With r2SCAN, we obtain for the (10-12) surface of Ba2SrO3 [P-3m1] (ending in Ba2SrO3 over Ba2SrO3) a surface energy per unit area of 0.44 J/m².
With r2SCAN, we obtain for a (100)-oriented surface of Y-Sc-In compound Y5ScIn6 [Immm, No. 71] (top layer Y5ScIn6, then Y5ScIn6) a surface energy per unit area of 0.93 J/m².
With r²SCAN+rVV10, we obtain for the Pb2CdO2Cl2(001) surface [C2/m, No. 12] (top layer Cl, then Pb) a surface energy per unit area of 0.19 J/m².
With r2SCAN, we obtain for the monoclinic Sr2SiO4(10-1) surface (top layer 2 O, then O) a surface energy per unit area of 0.92 J/m².
Calculations on a (111)-oriented surface of indium titanium oxide (In2Ti2O7) [C2/m, No. 12] (top layer O, then O and In) with r2SCAN yield a surface energy per unit area of 1.11 J/m².
Calculations on a (112)-oriented surface of strontium silver germanide (SrAg2Ge2) [I4/mmm, No. 139] (top layer Ge, then SrAg2) with r2SCAN yield a surface energy per unit area of 0.78 J/m².
With r2SCAN, we obtain for the half-Heusler MnAuSn(100) surface (top layer a half layer of Au, then MnSn) a surface energy per unit area of 1.04 J/m².
Calculations on the GaGeSb(01-11) surface [P-3m1, No. 164] (top layer GaGeSb, then GaGeSb) with r²SCAN+rVV10 yield a surface energy per unit area of 0.79 J/m².